Task: estimate the GGA-PBEsol result for a neutral Sb self-interstitial in strontium zirconium palladium antimonide SrZrPd₂Sb₂ [#160] (supercell size: 24 atoms).
Answer: maximum host-atom displacement Δr_max 0.490 angstrom

Task: estimate the GGA-PBEsol result for a neutral Si self-interstitial in GeSi₂ [#164] (supercell size: 24 atoms).
Answer: maximum host-atom displacement Δr_max 2.404 angstrom

Q: What does GGA-PBE give for a neutral H interstitial in YNbO4 [P2/c] (24-atom cell)?
A: The maximum host-atom displacement Δr_max is 0.230 angstrom.

Task: estimate the GGA-PBEsol result for a neutral H interstitial in tungsten iridium oxide WIrO₄ [#65] (supercell size: 24 atoms).
Answer: maximum host-atom displacement Δr_max 0.332 angstrom

Q: What does PBE+D3(BJ) give for a neutral Li interstitial in ordered TaBr₂.₅Cl₁.₅ [#8] (supercell size: 30 atoms)?
A: The maximum host-atom displacement Δr_max is 0.061 angstrom.

Task: estimate the GGA-PBE result for a neutral N self-interstitial in rock salt HfN [#225] (supercell size: 32 atoms).
Answer: maximum host-atom displacement Δr_max 0.327 angstrom

Task: estimate the r²SCAN result for a neutral B interstitial in AlB2-type ZrB2 [P6/mmm] (24-atom cell).
Answer: maximum host-atom displacement Δr_max 0.705 angstrom

Task: estimate the GGA-PBEsol result for a neutral Ga self-interstitial in MgSc₂Ga₂ intermetallic [#127] (supercell size: 30 atoms).
Answer: maximum host-atom displacement Δr_max 0.682 angstrom